According to r2SCAN meta-GGA, InCo5Sc2Si2 (space group P4/mbm, no. 127) has a nearest neighbours (Co–Si) of 2.24 Å, a nearest neighbours (Co–In) of 2.67 Å and a nearest neighbours (Sc–Si) of 2.69 Å.
At the r2SCAN meta-GGA level, MgMn3Pt12 (space group P4/mmm) shows a nearest neighbours (Mn–Pt) of 2.76 Å, a nearest neighbours (Pt–Pt) of 2.76 Å and a nearest neighbours (Mg–Pt) of 2.77 Å.
At the r2SCAN meta-GGA level, PtBaP2 (space group P2/m, no. 10) shows a nearest neighbours (P–P) of 2.26 Å, a nearest neighbours (Pt–P) of 2.40 Å and a nearest neighbours (Ba–P) of 3.19 Å.
At the r2SCAN meta-GGA level, GaCu2S3 (space group Imm2, no. 44) shows a nearest neighbours (Cu–S) of 2.25 Å and a nearest neighbours (Ga–S) of 2.27 Å.
According to r2SCAN+rVV10, ReBr4 (space group C2/m, no. 12) has a nearest neighbours (Re–Br) of 2.45 Å.
According to r2SCAN+rVV10, Sb17S27 (space group P1, no. 1) has a nearest neighbours (Sb–S) of 2.34 Å.
According to r2SCAN meta-GGA, AlCuV2 (space group I4/mmm, no. 139) has a nearest neighbours (Cu–Al) of 2.54 Å and a nearest neighbours (V–V) of 2.54 Å.
According to r2SCAN meta-GGA, HgO (space group I4/mmm) has a nearest neighbours (Hg–O) of 2.40 Å.
At the r2SCAN meta-GGA level, GaPdSrSi2 (space group I-4m2, no. 119) shows a nearest neighbours (Si–Si) of 2.42 Å, a nearest neighbours (Ga–Si) of 2.53 Å, a nearest neighbours (Pd–Si) of 2.53 Å and a nearest neighbours (Sr–Si) of 3.24 Å.
At the r2SCAN+rVV10 level, UYbTe4 (space group Imm2, no. 44) shows a nearest neighbours (Te–Te) of 2.99 Å, a nearest neighbours (Yb–Te) of 3.04 Å and a nearest neighbours (U–Te) of 3.06 Å.
At the r2SCAN meta-GGA level, AuRuV (space group P4/nmm, no. 129) shows a nearest neighbours (V–Ru) of 2.47 Å and a nearest neighbours (Au–Au) of 2.89 Å.
At the r2SCAN meta-GGA level, Al3RhSc3Ge2 (space group P-62m, no. 189) shows a nearest neighbours (Rh–Al) of 2.57 Å, a nearest neighbours (Al–Ge) of 2.60 Å and a nearest neighbours (Sc–Rh) of 2.76 Å.
At the r2SCAN meta-GGA level, SnRuY2Si (space group C2/m, no. 12) shows a nearest neighbours (Ru–Si) of 2.39 Å, a nearest neighbours (Ru–Sn) of 2.82 Å, a nearest neighbours (Y–Si) of 2.92 Å and a nearest neighbours (Y–Ru) of 2.97 Å.
According to r2SCAN meta-GGA, Ti4CuInC2 (space group P-6m2) has a nearest neighbours (Ti–C) of 2.10 Å, a nearest neighbours (Ti–Cu) of 2.73 Å and a nearest neighbours (Ti–In) of 3.02 Å.
At the r2SCAN meta-GGA level, GaPd6Mo (space group P4/mmm, no. 123) shows a nearest neighbours (Mo–Pd) of 2.74 Å, a nearest neighbours (Pd–Pd) of 2.74 Å and a nearest neighbours (Pd–Ga) of 2.76 Å.
According to r2SCAN+U, Pu2SrCs3O9 (space group Cm, no. 8) has a nearest neighbours (Pu–O) of 1.90 Å, a nearest neighbours (Sr–O) of 2.44 Å and a nearest neighbours (Cs–O) of 3.08 Å.
At the r2SCAN+rVV10 level, N3H (space group Cc) shows a nearest neighbours (N–H) of 1.03 Å and a nearest neighbours (N–N) of 1.13 Å.
At the r2SCAN meta-GGA level, Hf2W2C3 (space group C2/m) shows a nearest neighbours (W–C) of 2.06 Å and a nearest neighbours (Hf–C) of 2.25 Å.
According to r2SCAN meta-GGA, PuCa2K3O6 (space group C2/m, no. 12) has a nearest neighbours (Pu–O) of 2.17 Å, a nearest neighbours (Ca–O) of 2.39 Å and a nearest neighbours (K–O) of 2.71 Å.
At the r2SCAN meta-GGA level, CsNa2CuO2 (space group Pnnm) shows a nearest neighbours (Cu–O) of 1.79 Å, a nearest neighbours (Na–O) of 2.28 Å and a nearest neighbours (Cs–O) of 3.21 Å.
At the r2SCAN meta-GGA level, D03 Mg3Tb shows a nearest neighbours (Mg–Mg) of 3.16 Å and a nearest neighbours (Tb–Mg) of 3.16 Å.
At the r2SCAN+rVV10 level, C12H9BrN2O (space group P-1, no. 2) shows a nearest neighbours (H–N) of 1.02 Å, a nearest neighbours (C–H) of 1.08 Å, a nearest neighbours (C–O) of 1.23 Å, a nearest neighbours (C–N) of 1.33 Å, a nearest neighbours (C–C) of 1.38 Å and a nearest neighbours (C–Br) of 1.90 Å.
At the r2SCAN+rVV10 level, Bi4Sb3Te (space group Pm, no. 6) shows a nearest neighbours (Bi–Sb) of 3.00 Å and a nearest neighbours (Bi–Te) of 3.13 Å.
According to r2SCAN meta-GGA, Ti4V2C3S3 (space group C2/c) has a nearest neighbours (V–C) of 2.09 Å, a nearest neighbours (Ti–C) of 2.14 Å and a nearest neighbours (Ti–S) of 2.49 Å.
According to r2SCAN meta-GGA, Ce3CBi (space group Pm-3m, no. 221) has a nearest neighbours (Ce–C) of 2.53 Å and a nearest neighbours (Ce–Bi) of 3.58 Å.
At the r2SCAN meta-GGA level, MgSbF6 (space group R-3, no. 148) shows a nearest neighbours (Mg–F) of 1.99 Å and a nearest neighbours (Sb–F) of 2.04 Å.
According to r2SCAN+rVV10, CaCs3Ge2Cl9 (space group P-3m1, no. 164) has a nearest neighbours (Ge–Cl) of 2.62 Å, a nearest neighbours (Ca–Cl) of 2.68 Å and a nearest neighbours (Cs–Cl) of 3.73 Å.
At the r2SCAN+U+rVV10 level, TiIn2F6 (space group C2/m, no. 12) shows a nearest neighbours (Ti–F) of 1.87 Å and a nearest neighbours (In–F) of 2.48 Å.
According to r2SCAN meta-GGA, UCu2Si2 (space group I4/mmm) has a nearest neighbours (Cu–Si) of 2.38 Å and a nearest neighbours (U–Si) of 3.06 Å.
According to r2SCAN+rVV10, C26H28Cl2CuN4Se4 (space group P-1, no. 2) has a nearest neighbours (H–C) of 1.08 Å, a nearest neighbours (N–C) of 1.32 Å, a nearest neighbours (C–Se) of 1.92 Å, a nearest neighbours (N–Cu) of 1.96 Å and a nearest neighbours (Cu–Cl) of 2.30 Å.
At the r2SCAN meta-GGA level, Rh2Ni2Zr3As4 (space group Pm, no. 6) shows a nearest neighbours (Ni–As) of 2.33 Å, a nearest neighbours (Rh–As) of 2.45 Å and a nearest neighbours (Zr–As) of 2.64 Å.
At the r2SCAN meta-GGA level, AuYOS (space group P222_1, no. 17) shows a nearest neighbours (Y–O) of 2.25 Å and a nearest neighbours (Au–S) of 2.30 Å.